Crystal  Symmetry  Case  Theory  Result
FePt₂Ni  P4/mmm  under +0.75% shear between [100] and [001]  PET-OMat-S (machine-learned potential)  E_strain 0.285 meV per atom; stress in shear 0.886 GPa
FeCo₄  I4/mmm  uniaxial [100] strain of -1%  MEAM (force field)  E_strain 0.863 meV per atom; tension-positive uniaxial stress -2.364 GPa
W2MoO9  Cmmm  -1.5% uniaxial strain along [010]  DFT (PBEsol)  E_strain 3.999 meV per atom; tension-positive uniaxial stress -5.391 GPa
InGaSSe  -  atomically thin sheet, biaxial strain ε∥ = +3%  PET-OMat-S+D3(BJ) (machine-learned potential)  E_strain 13.11 meV per atom; mean in-plane 2D stress (positive = tensile) 2.072 N/m